Simulation summary

Bi2ZnPdO6 in R3 was studied in DFT-r2SCAN, where its atomic volume equals 12.7 Å3/atom.